Crystal & Symmetry & Case & Method & Remark & Result \\
\hline
AlN & P63mc & wurtzite structure, in tension along [2-1-13], other stresses relaxed & r²SCAN & - & volume change at 26.2% tensile strain 9.0 % \\
Al3Hf & I4/mmm & randomly placed Al vacancies, D022 structure, 6.2 per 100 lattice sites, or 8% of the Al sites, atoms at rest, averaged over directions & r2SCAN + Kubo-Greenwood on PBEsol geometries & not checked against measurements & residual (zero-temperature) resistivity 112 μΩ·cm; ratio of residual resistivity ρ$_0$ to defect content 18 μΩ cm per % of sites \\
chlorine-terminated Si(001)-2×1 surface & - & reaction SiCl2(g) + Cl* → SiCl3* (insertion in a surface bond) at a surface Si atom, surface cell area 2.36 nm² & HSE06-D3(BJ)//r2SCAN+rVV10 & not checked against measurements & energy barrier measured from the adsorbed state 0.33 eV; apparent barrier referenced to separated reactants -0.04 eV; reverse reaction barrier 1.71 eV; overall energy barrier (largest rise from any state to a later one) 0.33 eV \\
decomposition of adsorbed N(CH$_3$)$_2$ to adsorbed CH$_3$NCH$_2$ and adsorbed H on the silicon-terminated (10-11) face of hexagonal MoSi$_2$ & - & - & RPBE//rev-vdW-DF2 & not checked against measurements & reaction energy relative to isolated adsorbed species, without coadsorbate interactions 0.12 eV \\
gaseous MoH2F2⁻ & - & quartet, anion of: difluorodihydridomolybdenum & PBE0-D3(BJ)//ωB97X-D3(BJ) & a ground state's spin is unsure & electronic energy of the doublet relative to the quartet 0.24 eV \\
monoclinic (P21/c) Hf0.5Zr0.5O2 with La on 12.5% of the cation sites and compensating vacancies on 3.12% of the O sites & - & clamped to the polar phase's (001) plane at +2% biaxial strain, in its own lowest orientation, one quasi-random Hf14Zr14La4O62 cell & r²SCAN & not checked against measurements & orientationally averaged static dielectric constant, clamped cell 20.4; static out-of-plane κ at fixed strain, long and twofold axes in the film plane 22.7; average high-frequency dielectric constant ε$_∞$ 4.61; ε$_{min}$^S (static, smallest principal value) 17.7; intermediate principal static dielectric constant (strain-clamped) 20.7; largest eigenvalue of the static dielectric tensor at fixed strain 22.8 \\
wurtzite AlN containing 4.17 at.% iron relative to total cations & - & zero external stress, random alloy modelled by one Al$_{46}$Fe$_2$N$_{48}$ SQS & r2SCAN+rVV10 & - & average AIM (Bader) charge of Al 2.50 e; average AIM (Bader) charge of Fe 1.53 e; average AIM (Bader) charge of N -2.46 e \\
fluorine substituting for oxygen in amorphous indium gallium oxide with In:Ga = 1:2 & - & Fermi level at the conduction-band minimum, relative to ½F$_2$ and ½O$_2$ & DD-PBE0 & a learned potential made the glass; not checked against measurements; some sites trap no further electrons & σ(E$_f$) over sites, q = +1 0.36 eV \\
diffusion of the Al vacancy along the metastable form of the coincidence interface of NiAl(110) with N-terminated wurtzite AlN(000-1) & - & 8:11 lattice match, 12.4° rotation, strains of 3.7% and -2.7% in AlN & r²SCAN & this method missed its lab check; an idealized interface; the clean interface may be only metastable & [001] migration barrier 2.84 eV; [1-10] migration barrier 2.60 eV; excess migration barrier over bulk for the easiest direction 0.61 eV; migration barrier in the easiest direction minus the bulk's, plus the segregation energy -0.94 eV \\
clean (110) surface of molybdenum & - & reaction BuSH → C4H9S* + H* (by C-H scission; BuSH = butanethiol), 1.12 nm² surface unit cell & optB88-vdW//r2SCAN+rVV10 & r2SCAN+rVV10 missed its lab check on barriers & reaction barrier from the adsorbed state 0.74 eV; transition-state energy referenced to the reactants at infinite separation -1.11 eV \\
a-InGaZnO$_4$ (low density, 4.75 g/cc) & - & Ga atom (with a share of the trapped electrons; neighbours O at 1.88, 1.89 and 2.04 Å; nearest metal Zn at 2.87 Å; 1.6 Å from the defect) at an O vacancy (charge 0; the missing O was bonded to 1 In, 2 Ga and 1 Zn; nearest metals Ga at 1.6 Å, In at 2.1 Å, Ga at 2.2 Å, Zn at 2.5 Å and Ga at 2.9 Å) & HSE06 on r2SCAN geometries & such values missed their lab check; a learned potential made the glass; the sign means little, as η is near 1 & ⁷¹Ga QCC (C_Q) 24.0 MHz; quadrupolar asymmetry 0.99 \\
reaction Ni(CH3N(CH3)CH2CHN(CH3)CH3)Cl2* → NiCl2* + CH3N(CH3)CH2CHN(CH3)CH3* on Ni-terminated δ-Ni2Si(100) (axes b < a < c) & - & - & harmonic transition-state theory on RPBE//rev-vdW-DF2 & the barrier may be far too high, as the path may not begin at the reactant's lowest pose & log10 k$_f$(200 °C) in s⁻¹ 9.0; log10 k$_f$(300 °C) in s⁻¹ 9.6; log10 k$_f$(400 °C) in s⁻¹ 10.0; log₁₀(k_−1/s⁻¹), reverse step, per site with θ = 1 for each reacting adsorbate, T = 300 °C 3.8 \\
dissociation of adsorbed OH into H* and O* on Ir(111) at an O precoverage of 9.7 nm⁻² & - & 1.03 nm² surface supercell & harmonic transition-state theory on optB88-vdW//rev-vdW-DF2 & the same calculation in rev-vdW-DF2 missed its lab check on clean surfaces' barriers; the layer rearranges into a higher form than its reference, and a lower one may exist; the barrier may be too high, as the path starts above the reactants' lowest state; the search may have missed a lower arrangement of the layer & log10 k$_f$(200 °C) in s⁻¹ -5.1; log10 k$_f$(300 °C) in s⁻¹ -2.1; log10 k$_f$(400 °C) in s⁻¹ 0.0; log₁₀(k_−1/s⁻¹), reverse step, per site with θ = 1 for each reacting adsorbate, T = 300 °C 6.4 \\
isolated neutral O–Mn diatomic system & - & lowest-energy state found, zero impact parameter, as a function of c.m. collision energy & scalar-relativistic ωB97M-V & not checked against measurements & r$_{min}$ at 1000 eV 0.3723 Å; r$_{min}$ at 3000 eV 0.231 Å \\
surface-hydroxylated m-ZrO$_2$(-111) (4.5 OH_br/nm²) & - & Cl atom (in ClF; bonded to F, and to 2 O of the surface) of reacted ClF3 (split into ClF (on O) and 2 × F (on Zr)), areal coverage of 0.75 per square nanometer & r2SCAN on r2SCAN+rVV10 geometries & other products may be lower; less sure, as electrons probably drifted into a level that the hole pulls down & final-state partial charge on Cl from Bader analysis, including the charge of the core hole 1.01 e; increase in the adsorbate's Bader electron population with the core hole (an overestimate of the charge transfer) 0.79 \\
gas-phase ligand exchange Ir(acac)(cod) + AlH3 → IrH(cod) + AlH2(acac) & - & acac: acetylacetonate, cod: 1,5-cyclooctadiene & transition-state theory with Eckart tunneling on r2SCAN-D4//ωB97X-D3(BJ) & not checked against measurements; in ωB97M-V at 300 °C it's limited by collisions, so only an upper bound; overstated, as the saddle lies below the reactants; the pair may be trapped as a complex & log10 of the high-pressure-limit rate constant (cm³ molecule⁻¹ s⁻¹) at 100 °C -9.4; log10 of the high-pressure-limit rate constant (cm³ molecule⁻¹ s⁻¹) at 200 °C -9.3; log10 of the high-pressure-limit rate constant (cm³ molecule⁻¹ s⁻¹) at 300 °C -9.3; log10 of the high-pressure-limit rate constant (cm³ molecule⁻¹ s⁻¹) at 400 °C -9.3 \\